formula, space group, system, method, 50% quantile of the κL-weighted phonon frequency distribution for a 100 nm grain size [1/cm], 90% quantile of the κL-weighted phonon frequency distribution for a 100 nm grain size [1/cm]
corundum-type Cr2O3, -, 300 K, r²SCAN+U, 172, 325
α-quartz-type GaAsO4, "P3121, no. 152", 600 K, DFT (r2SCAN), 53, 145